DFT results

r2SCAN+rVV10 gives Ta-site vanadium in NiTa₂O₆ (nickel tantalate) in P4₂/mnm, #136 (on 1 of 8 sublattice sites) a ΔE_sub of 2.49 eV. HSE06 gives a (100)-oriented surface of In₂GaP₂Sb in I4̄m2, #119 (6.3 Å thick film) a theoretical bandgap of 0.35 eV. MACE-MPA-0 (machine-learned potential) gives an Al(Ir)⁰ center in IrAl₂O₆ in P4₂/mnm, #136 (36-atom cell, chemical potentials of the pure elements) an energy of formation of -3.26 eV. TASK gives a Se(Al) center in orthorhombic perovskite scandium aluminate (on 1 of 8 sublattice sites) a total spin magnetic moment of the cell of 1 μ_B and a max. atomic spin moment ms of 0.440 μ_B. PET-OMat-S+D3(BJ) (machine-learned potential) gives Ba substituting for Sr (8-fold site) in SrHfO3 in Cmcm (1 in 8) a ΔE_sub of 0.26 eV. When undoped As2Te3 (amorphous) is measured, the optical gap is 0.83 eV (298 K, Tauc gap). PBEsol+D3 predicts that a Pb(As) center in β-arsenic tritelluride in R3̄m, #166 (on 1 of 14 sublattice sites) has a theoretical largest gap near EF of 0.355 eV and a theoretical energy gap between occupied and unoccupied states of 0.000 eV. r²SCAN predicts that a Cᵢ⁰ center in ZnIr₂Sn₂ in P3̄m1, #164 (30-atom cell, chemical potentials of the pure elements) (remark: doubtful) has an energy of formation of 2.81 eV. r2SCAN+D3(BJ)-ATM gives a (010)-oriented surface of MgHg₂SSe₂ in Cmc2₁, #36 (3.6 Å thick film) an E_surf of 0.34 J m-2. N12-SX predicts that GaAl₄P₄As in Imm2, #44 has a theoretical bandgap of 2.14 eV. In experiments on undoped NiF2 (P42/mnm), the band gap is 9.0 eV. r2SCAN+rVV10 gives O substituting for F in rutile NiF2 in P42/mnm (1 in 16) a theoretical largest gap near EF of 1.872 eV. WC gives a (100)-oriented surface of Rb₅Cl₄I in I4/mmm, #139 (9.6 Å thick film) a CBM depth below vacuum of 0.87 eV. HSE06 predicts that CaF2-type uranium dinitride has a ΔEf of -1.51 eV per atom. r²SCAN gives RuCuO₄ in P2₁/c, #14 a N(E) within ~0.4 eV of EF of 0.613 states/eV per atom. r²SCAN predicts that a (110)-oriented surface of Fe₂Co₂Ni in I4mm, #107 (3.5 Å thick film) has a net spin moment of 2.17 μB per atom. r²SCAN gives a neutral Sr interstitial in SrCuGe in P63/mmc (24-atom cell, from the pure elements) (remark: doubtful) an energy of formation of 2.95 eV. AM05 gives a (101)-oriented surface of LaAuO in P4/nmm, #129 (3.5 Å thick film) (remark: doubtful: it includes the strain energy of another functional's geometry) an E_surf of 0.78 J m-2.